Simulation summary

reaction Ru(chd)(CO)3* + O* → Ru(CO)3* + cyclo[CH(O)CH2CH2CHCHCH]* on Ru(0001) precovered with 5.0 O per nm², 1.59 nm² cell, chd: 1,3-cyclohexadiene | optB88-vdW//rev-vdW-DF2 (remark: the same calculation in rev-vdW-DF2 missed its lab check on clean surfaces' barriers; the layer rearranges into a higher form than its reference, and a lower one may exist; only an estimate, as no saddle converged) | E_a relative to separately adsorbed reactants 2.63 eV